First-principles data

1. cubic Y<sub>2</sub>O<sub>3</sub>, complex of a substitutional Zr impurity at the Y site and a substitutional Al impurity at the Y site, charge +1, on the Y site with 6 O at 2.28 Å and the Y site with 6 O at 2.25 to 2.33 Å: r2SCAN (remark: such values missed their lab check) defect-induced change in the 1s binding energy of one oxygen atom 3.6 Å from the center of the defect (initial-state model, relative to the perfect crystal) 0.44 eV, mean initial-state O 1s binding energy shift of 2 atoms at 4.0 Å from the defect centre, relative to the pristine crystal 0.31 eV
2. zircon-type HfSiO<sub>4</sub>, complex of a vacant O site and a Si-on-Hf antisite, charge -2: r2SCAN (remark: such values missed their lab check) defect-induced change in the 1s binding energy of one oxygen atom 3.0 Å from the center of the defect (initial-state model, relative to the perfect crystal) -0.25 eV, defect-induced change in the 1s binding energy of one oxygen atom 3.3 Å from the center of the defect (initial-state model, relative to the perfect crystal) -0.46 eV, initial-state O 1s ΔBE referenced to the defect-free host (1 atom, distance to defect center 3.5 Å, algebraic minimum over 2 nonequivalent sites at that distance) -0.86 eV, O 1s BE(defective) − BE(pristine), initial state only, single atom, higher-valued of 2 kinds of site at 3.5 Å from the defect centre -0.47 eV, defect-induced change in the 1s binding energy of one oxygen atom 3.6 Å from the center of the defect (initial-state model, relative to the perfect crystal) -0.84 eV, defect-induced change in the 1s binding energy of one oxygen atom 3.7 Å from the center of the defect (initial-state model, relative to the perfect crystal) -0.97 eV
3. sapphire (Al<sub>2</sub>O<sub>3</sub>), complex of a substitutional Zr impurity at the Al site and a substitutional C impurity at the O site, charge -1: r2SCAN (remark: such values missed their lab check) mean O 1s BE shift vs. defect-free bulk in the initial-state approximation (2 atoms 2.3 Å from the defect centre, lower-valued of 2 groups at this distance) -0.79 eV, O 1s BE(defective) − BE(pristine), initial state only, single atom, higher-valued of 2 kinds of site at 2.3 Å from the defect centre -0.53 eV, defect-induced change in the 1s binding energy of one oxygen atom 2.4 Å from the center of the defect (initial-state model, relative to the perfect crystal) -0.37 eV, defect-induced change in the 1s binding energy of one oxygen atom 2.8 Å from the center of the defect (initial-state model, relative to the perfect crystal) -0.52 eV, initial-state O 1s ΔBE referenced to the defect-free host (1 atom, distance to defect center 3.1 Å, algebraic minimum over 2 nonequivalent sites at that distance) -0.73 eV, O 1s BE(defective) − BE(pristine), initial state only, single atom, higher-valued of 2 kinds of site at 3.1 Å from the defect centre -0.41 eV
4. MgO, substitutional Pb impurity at the Mg site, charge +2: r2SCAN (remark: such values missed their lab check) mean initial-state O 1s binding energy shift of 6 atoms at 2.1 Å from the defect centre, relative to the pristine crystal 2.04 eV
5. m-HfO<sub>2</sub>, complex of a Li interstitial defect and a substitutional N impurity at the O site, charge 0, on the O site with 4 Hf at 2.14 to 2.25 Å: r2SCAN (remark: such values missed their lab check) defect-induced change in the 1s binding energy of one oxygen atom 2.2 Å from the center of the defect (initial-state model, relative to the perfect crystal) 0.16 eV, defect-induced change in the 1s binding energy of one oxygen atom 2.3 Å from the center of the defect (initial-state model, relative to the perfect crystal) 0.01 eV, initial-state O 1s core-level binding-energy shift relative to the perfect crystal, averaged over 2 atoms 2.6 Å from the defect center (3rd highest value among 3 site types at that distance) -0.06 eV, O 1s BE(defective) − BE(pristine), initial state only, single atom, 2nd highest value of 3 kinds of site at 2.6 Å from the defect centre 0.07 eV, initial-state O 1s core-level binding-energy shift relative to the perfect crystal (single atom 2.6 Å from the defect center, highest value among 3 inequivalent sites at that distance) 0.14 eV, defect-induced change in the 1s binding energy of one oxygen atom 3.3 Å from the center of the defect (initial-state model, relative to the perfect crystal) 0.10 eV
6. beta-Ga<sub>2</sub>O<sub>3</sub>, complex of a substitutional N impurity at the O site and a substitutional Hf impurity at the Ga site, charge 0, on the O site with 4 Ga at 1.87 to 2.07 Å and the Ga site with 6 O at 1.94 to 2.07 Å: r2SCAN (remark: such values missed their lab check) initial-state O 1s ΔBE referenced to the defect-free host (1 atom, distance to defect center 2.2 Å, algebraic minimum over 2 nonequivalent sites at that distance) -0.22 eV, O 1s BE(defective) − BE(pristine), initial state only, single atom, higher-valued of 2 kinds of site at 2.2 Å from the defect centre 0.09 eV, defect-induced change in the 1s binding energy of one oxygen atom 2.4 Å from the center of the defect (initial-state model, relative to the perfect crystal) 0.23 eV, defect-induced change in the 1s binding energy of one oxygen atom 2.5 Å from the center of the defect (initial-state model, relative to the perfect crystal) 0.02 eV, defect-induced change in the 1s binding energy of one oxygen atom 3.0 Å from the center of the defect (initial-state model, relative to the perfect crystal) -0.27 eV, mean O 1s BE shift vs. defect-free bulk in the initial-state approximation (3 atoms 3.1 Å from the defect centre, lower-valued of 2 groups at this distance) -0.07 eV
7. monoclinic ZrO2 (P21/c), Ti on Zr's site next to interstitial O, charge -2: r2SCAN (remark: such values missed their lab check) defect-induced change in the 1s binding energy of one oxygen atom 3.0 Å from the center of the defect (initial-state model, relative to the perfect crystal) 0.01 eV, defect-induced change in the 1s binding energy of one oxygen atom 3.2 Å from the center of the defect (initial-state model, relative to the perfect crystal) -0.52 eV, mean initial-state O 1s binding energy shift of 2 atoms at 3.4 Å from the defect centre, relative to the pristine crystal -0.41 eV, defect-induced change in the 1s binding energy of one oxygen atom 3.6 Å from the center of the defect (initial-state model, relative to the perfect crystal) -0.17 eV, defect-induced change in the 1s binding energy of one oxygen atom 3.7 Å from the center of the defect (initial-state model, relative to the perfect crystal) -0.56 eV, defect-induced change in the 1s binding energy of one oxygen atom 4.1 Å from the center of the defect (initial-state model, relative to the perfect crystal) -0.50 eV